Computed values

Sn3SbAs in P21/m by r2SCAN+rVV10 → ΔEf -0.02 eV atom⁻¹
MgCu2Sb2 in P-4m2 by r2SCAN+rVV10 → ΔEf -0.06 eV atom⁻¹